DFT results

[GGA-PBE] HfPd2, (110) film, about 10 Å thick, with Au for the outermost Pd: workfunction = 4.49 eV
[GGA-PBE] ordered GeS0.5Te0.5 [Cm, No. 8], (010) slab, 12.1 Å slab: average nearest-neighbor distance ⟨dNN⟩ = 2.528 Å, separation of the film's two opposite outermost atomic planes = 10.50 Å, min. internuclear distance = 2.376 Å
[GGA-PBEsol] RuAsP [Pmn2_1, No. 31] (remark: doubtful): static dielectric constant ε0 = 34.2
[GGA-PBE] NbVO5 [Cc, No. 9]: a = 12.44 Å, unit-cell edge length b = 4.841 Å, c lattice constant = 5.589 Å, β angle of the conventional unit cell = 103.9 °
[DFT-LDA] Na2HCl, (11-20) slab, slab thickness ca. 7 Å, Miller indices {110} in the underlying cubic lattice, Br substitution at the outermost Cl positions: ionization potential (IP) = 5.21 eV
[GGA-PBEsol] ordered Ge0.5Sn0.5O2 [Cmmm, No. 65], (010) slab, 10.0 Å slab: calculated min. direct gap = 0.819 eV
[vdW-DF-cx] CoN [F-43m, No. 216], (110) slab, 6.0 Å slab: workfunction = 5.07 eV
[GGA-PBE] ordered Y3Ta0.5Nb0.5O7 [C2/m, No. 12]: volume per atom = 13.4 A^3/atom
[r2SCAN meta-GGA] CoCuAl [F-43m, No. 216], (110) slab, 3.9 Å slab: net magnetic moment μ = 0.45 μB/atom
[revPBE] TlInBi2 [Pmma, No. 51], (100) slab, 4.8 Å slab (remark: doubtful): density of electronic states g(E) within roughly 0.2 eV on either side of the Fermi level = 0.364 states/eV per atom
[PBE+D3(BJ)] ordered Mg0.5Zn0.5O [P3m1, No. 156], (11-20) slab, 8.2 Å slab (remark: doubtful: it includes the strain energy of another functional's geometry): specific surface energy = 1.39 J/m^2
[PET-MAD-S 1.6 (machine-learned potential)] zinc-blende GaP [F-43m], Se substituting for P, 1 in 16: energy of substitution = -0.04 eV